r2SCAN predicts that Zr5Al13Ge2 (C2/m, #12) has a formation energy from the elements of -0.51 eV atom⁻¹.